1. monoclinic K2EuGeSe5 (P21/c): HSE06+D3 ΔHf -1.2 eV per atom
2. Ca2CuO3 (Immm): rev-vdW-DF2 stiffness matrix element C33 268 GPa, stiffness matrix element C44 104 GPa, stiffness matrix element C66 39.3 GPa
3. chalcopyrite ZnSnAs2: BLYP lattice parameter a 6.065 Å, c-axis lattice parameter 12.170 Å [lab value: a = 5.851, c = 11.704 Å (chalcopyrite, 298 K)]
4. triclinic LiSrAl3N4 (P-1): optB88-vdW lattice parameter a 5.862 Å, b-axis lattice constant 7.500 Å, c-axis lattice parameter 9.954 Å, unit-cell parameter α 83.67 degrees, angle β between lattice vectors a and c 76.85 degrees, unit cell angle ∠(a, b) 79.60 degrees
5. orthorhombic KNb3O8 (Cmcm), structure from r2SCAN relaxation: G₀W₀@r²SCAN calculated E_gap 4.6 eV [lab value: optical gap = 3.06 eV (solid-state synthesis, photocatalyst powder)]
6. tetragonal BaMn2As2 (I4/mmm): B3LYP ΔHf -1.0 eV per atom
7. hexagonal Lu5Sn3 (P63/mcm): DFT-PBE cell volume per atom 27 Å³/atom
8. CuFeS2 (I-42d): DFT-PBEsol lattice parameter a 5.150 Å, c-axis lattice parameter 10.171 Å [lab value: a = 5.299, c = 10.434 Å (chalcopyrite)]